Calculated properties

| Compound | Symmetry | Case | Method | Result | expt. |
|---|---|---|---|---|---|
| cubic Laves phase Rh2Y | - | neutral vacancy on the rhodium sublattice, 24-atom cell | r2SCAN | density of states within about 0.4 eV of the Fermi energy 0.674 states/eV per atom | - |
| hcp gadolinium metal | P63/mmc, no. 194 | (0001) facet, 5.8 Å film | r2SCAN | largest single-site spin moment (m_max) 7.193 μ_B | - |
| MgO (magnesia) | - | (110) facet, 10.5 Å film | PBE | electron affinity 2.61 eV | MgO (Fm-3m): electron affinity = 1 eV |
| CdSn2SeTe2 | P21/m, no. 11 | - | MACE-MPA-0 (machine-learned potential) | heat of formation -0.35 eV/atom | - |